Calculated properties

| formula | functional | result |
|---|---|---|
| Sr in Al16Ga17In3N36 | VASP (PBE+U) | trap level above the valence band edge 1.195 eV; log10 of the capture coefficient for holes -9.79 cm³/s; DLTS T_max 631 K; radiative electron capture coefficient 0.0625 10⁻¹³ cm³/s |
| 700 nm Ga₂₁In₁₅N₃₆ layer (doping level 1E17/cm³) containing C impurities | HSE06 with charge correction, band edges from PBE+U corrected to HSE06 | trap level above the valence band edge 0.7837 eV |
| strontium in Ga₂₀In₁₆N₃₆ of thickness 10 nm | VASP (PBE+U) | trap level above the valence band edge 0.7507 eV; energy barrier for electron capture 0.219 eV; common logarithm of the Shockley–Read–Hall recombination lifetime -7.25 s; internal quantum efficiency at 1000 A/cm² 45.4 % |
| Hg in GaN | HSE06 with charge correction, and PBE+U band edges corrected to HSE06 | trap level above the valence band edge 0.9975 eV; emission energy 2.06 eV |